DFT results

Task: estimate the r2SCAN with HSE06's shift result for non-crystalline Ge32Te34Se34 (at.%) (remark: a learned potential made the glass; this method failed a lab check: Tauc gap, between like materials).
Answer: theoretical Tauc gap 0.845 eV

Task: estimate the r2SCAN with HSE06's shift result for non-crystalline Ge13Sb57Te30 (at.%) (remark: a learned potential made the glass).
Answer: refractive index at 1550 nm 5.779

Q: What does r2SCAN with HSE06's shift give for amorphous Al36Si29Zn25Li10 oxide (remark: a learned potential made the glass)?
A: The theoretical Tauc gap is 4.69 eV and the refractive index at 633 nm is 1.655.

Q: What does r2SCAN+rVV10 give for non-crystalline Al0.58Si0.42O0.95N0.51 (remark: a learned potential made the glass)?
A: The density is 2.948 g/cm³, the Young's modulus is 160 GPa, the mean coordination of the cations is 4.15, the mean bond length is 1.772 Å and the formation energy is -2.37 eV/atom.

Q: What does r2SCAN with HSE06's shift give for non-crystalline Ge49Se11S40 (at.%) (remark: a learned potential made the glass; this method failed a lab check: Tauc gap, between like materials)?
A: The theoretical Tauc gap is 0.892 eV.

Task: estimate the r2SCAN result for non-crystalline Y0.63Sc0.21Zr0.09Hf0.07O1.05N0.35 (remark: a learned potential made the glass).
Answer: static dielectric constant 20.9

Q: What does r2SCAN+rVV10 give for non-crystalline HfO2–ZrO2–TiO2 (59 mol% HfO2, 35 mol% ZrO2, 6 mol% TiO2) (remark: a learned potential made the glass)?
A: The density is 7.682 g/cm³, the Young's modulus is 131 GPa, the mean coordination of the cations is 6.36, the mean bond length is 2.098 Å and the formation energy is -3.67 eV/atom.

Q: What does r2SCAN with HSE06's shift give for non-crystalline SnO2–Ga2O3–ZnO (75 mol% SnO2, 19 mol% Ga2O3, 6 mol% ZnO) (remark: a learned potential made the glass)?
A: The refractive index at 633 nm is 2.038.

Q: What does r2SCAN give for amorphous In37Hf25Ga20Zn18 oxide (remark: a learned potential made the glass)?
A: The static dielectric constant is 15.1.

Task: estimate the r2SCAN+rVV10 result for non-crystalline Zr0.66La0.28Al0.06O0.9N0.62 (remark: a learned potential made the glass).
Answer: density 5.632 g/cm³, Young's modulus 123 GPa, mean coordination of the cations 5.92, mean bond length 2.250 Å and formation energy -2.80 eV/atom

Task: estimate the r2SCAN result for non-crystalline HfO2–TiO2–Al2O3 (55.7 mol% HfO2, 35 mol% TiO2, 9.3 mol% Al2O3) (remark: a learned potential made the glass).
Answer: static dielectric constant 19.8

Task: estimate the r2SCAN result for a-Al23Mo22W22B33 (at.%) (remark: a learned potential made the glass).
Answer: density 9.394 g/cm³, mean coordination 11.3, mean bond length 2.587 Å and formation energy -0.00349 eV/atom

Task: estimate the r2SCAN with HSE06's shift result for amorphous Ge34As26Se40 (remark: a learned potential made the glass).
Answer: refractive index at 1550 nm 3.416

Q: What does HSE06 give for non-crystalline La2O3–SiO2 (34.2 mol% La2O3, 65.8 mol% SiO2) (remark: a learned potential made the glass)?
A: The theoretical gap with tail states is 5.71 eV.

Q: What does r2SCAN with HSE06's shift give for non-crystalline Si0.41Hf0.4Zr0.19O0.88N0.75 (remark: a learned potential made the glass)?
A: The theoretical Tauc gap is 3.42 eV and the refractive index at 633 nm is 2.224.

Q: What does r2SCAN+rVV10 give for non-crystalline In2O3–SiO2–SnO2–WO3 (61.3 mol% In2O3, 21 mol% SiO2, 9.7 mol% SnO2, 8.1 mol% WO3) (remark: a learned potential made the glass)?
A: The density is 6.316 g/cm³, the Young's modulus is 101 GPa, the mean coordination of the cations is 5.46, the mean bond length is 2.090 Å and the formation energy is -1.99 eV/atom.

Q: What does r2SCAN with HSE06's shift give for non-crystalline Ge43Te36Se21 (at.%) (remark: a learned potential made the glass; this method failed a lab check: Tauc gap, between like materials)?
A: The theoretical Tauc gap is 0.573 eV.

Task: estimate the r2SCAN with HSE06's shift result for non-crystalline Al2O3–HfO2 (53.8 mol% Al2O3, 46.2 mol% HfO2) (remark: a learned potential made the glass).
Answer: theoretical Tauc gap 5.90 eV and refractive index at 633 nm 1.828

Task: estimate the r2SCAN with HSE06's shift result for non-crystalline SnO2-ZrO2 (molar ratio 79:21) (remark: a learned potential made the glass).
Answer: refractive index at 633 nm 2.094

Q: What does r2SCAN give for non-crystalline Al0.54La0.25Y0.13Hf0.08O0.79N0.5 (remark: a learned potential made the glass)?
A: The static dielectric constant is 17.1.

Q: What does r2SCAN give for a-Ti37Zr27Si36 (at.%) (remark: a learned potential made the glass)?
A: The density is 5.002 g/cm³, the mean coordination is 11.8, the mean bond length is 2.910 Å and the formation energy is -0.537 eV/atom.

Q: What does a learned potential give for non-crystalline As47S53 (at.%)?
A: The density is 3.148 g/cm³, the number density is 36.32 atoms/nm³ and the mean coordination is 2.473.

Task: estimate the r2SCAN result for a-Co68Nb20W12 (at.%) (remark: a learned potential made the glass).
Answer: density 10.48 g/cm³, mean coordination 12.5, mean bond length 2.638 Å and formation energy 0.135 eV/atom

Task: estimate the r2SCAN with HSE06's shift result for non-crystalline SiO2–Al2O3–GeO2 (60.5 mol% SiO2, 16.3 mol% Al2O3, 23.3 mol% GeO2) (remark: a learned potential made the glass).
Answer: theoretical Tauc gap 5.53 eV and refractive index at 633 nm 1.536